According to harmonic transition-state theory on optB88-vdW//rev-vdW-DF2, the reaction TaHCp2(NH)* → TaHCp2* + NH* on N-terminated ε-TaN(10-11) (remark: the same calculation in rev-vdW-DF2 missed its lab check on barriers; an adsorbate's ring lies on the surface, and has nearly left its metal) has a log10 of the backward rate constant in s⁻¹ (300 °C, per site at unit coverages) of 1.6.

According to HSE06 on r²SCAN geometries, an O atom (neighbours Zn at 1.94 Å (which has 4 O), Zn at 1.95 Å (4 O), In at 2.01 Å (5 O); 2.44 Å from the defect) at an O vacancy holding two H (charge 0; as two H on metals; the missing O was bonded to 1 In and 2 Zn; nearest metals Zn at 2.0 Å, In at 2.1 Å, Zn at 2.3 Å, In at 3.4 Å and In at 3.4 Å) in non-crystalline In-Zn oxide of metal composition In:Zn = 2:1 (remark: such values missed their lab check; a learned potential made the glass) has a quadrupole coupling C_Q of ¹⁷O of 5.58 MHz and a field-gradient asymmetry η of 0.55.

According to ωB97M-V//r²SCAN+rVV10, the reaction CaH* + F* + H2(g) → CaH2* + HF(g) at a top Ca atom (originally bonded to 7 F) on CaF2(111) surface (1.52 nm² cell) (remark: not checked against measurements) has a reaction energy of the ligand's uptake of 2.43 eV.

According to RPBE//rev-vdW-DF2, the reaction CH3CHO* → CH3CO* + H* on Al/Ru-terminated RuAl(110) has an activation barrier from the adsorbed reactant of 0.01 eV and an energy of the transition state relative to the gas-phase reactant of -0.53 eV.